First-principles data

| Crystal | Case | Theory | Remark | Result |
|---|---|---|---|---|
| β-phase Si₃N₄ (0001) surface with areal densities of 6.0 NH₂/nm² and 6.0 NH/nm² | band of the umbrella of CH3 bonded to Si (2 modes per cell) at the reacting site after the step N-H* + SiMe2(NMe2)2 → N-SiMe2(NMe2)* + HNMe2, supercell cross-section 1.5 nm² | rev-vdW-DF2 | not checked against measurements; the product may have lower forms | integrated IR absorption intensity per cell, polarised along the surface normal 3.6 km/mol |
| a-SiO₂ terminated by OH at an areal density of 4.1 nm⁻² | band of the Si-O stretch of OH bonded to Si (mixed with the motion of the slab's own bonds; Si-O stretch of O bonded to Hf and Si; one mode per cell) at the reacting site before the step O-H* + (O)2HfCl2* → (O)3HfCl* + HCl (earlier: HfCl4 binds at O-H and loses Cl as HCl, then the grafted group loses Cl as HCl to another O-H), supercell cross-section 1.5 nm² | GGA-PBEsol | not checked against measurements; one small patch, and a learned potential made the glass | integrated IR absorption intensity per cell, polarised along the surface normal 2.0 km/mol |
| Si (001) (2×1 phase, H-capped elsewhere) | band of the antisymmetric Si-H stretch of SiH3 bonded to Si (4 modes per cell) at the reacting site after the step Si2H6(g) → SiH3* + SiH3* (at the two atoms of one dimer (bare Si and bare Si)), supercell cross-section 2.4 nm² | rev-vdW-DF2 | not checked against measurements; the product may have lower forms | integrated IR absorption intensity per cell, polarised along the surface normal 10 km/mol |
| germanium (100)-(2×1) surface with one OH group and one hydrogen atom per dimer and the groups lined up on one side of the row | band of the antisymmetric Hf-Cl stretch of Cl bonded to Hf (one mode per cell) at the reacting site after the step O-H* + HfCl4 → O-HfCl3* + HCl, supercell cross-section 1.3 nm² | GGA-PBEsol | not checked against measurements; the product may have lower forms | integrated IR absorption intensity per cell, polarised along the surface normal 14 km/mol |
| hydroxylated α-Al₂O₃(0001) surface with 15.3 bridging OH groups per nm² | band of the O-H stretch of hydrogen-bonded OH bonded to two Al (the higher in wavenumber of 2 such; 2 modes per cell) at the reacting site after the step O-H* + O-MoF5* → (O)2MoF4* + HF (earlier: MoF6 binds at O-H and loses F as HF), supercell cross-section 1.4 nm² | r2SCAN+rVV10 | not checked against measurements; the product may have lower forms | integrated IR absorption intensity per cell, polarised along the surface normal 53 km/mol |
| hydroxylated (-111) face of monoclinic-phase HfO₂ with singly coordinated OH at 2.3 nm⁻² and bridging OH at 2.3 nm⁻² | band of the antisymmetric Hf-O stretch of O bonded to three Hf (mixed with the antisymmetric Hf-O stretch of O bonded to two Hf; skeletal bend at Hf bonded to seven O; one mode per cell) at the reacting site before the step (O)2HfCl2* + H2O → (O)2HfCl(OH)* + HCl (earlier: HfCl4 binds at O-H and loses Cl as HCl, then the grafted group loses Cl as HCl to another O-H), supercell cross-section 1.3 nm² | GGA-PBEsol | not checked against measurements; less sure, as it couples to atoms that were held; rough, from few k-points | absolute IR intensity A per cell (E ∥ surface, both directions summed) 570 km/mol |